Crystal; Symmetry; Method; Remark; net magnetic moment μ [μ_B/atom]
Pd2UGe2; I4/mmm; HSEsol; not the ground state; 0.57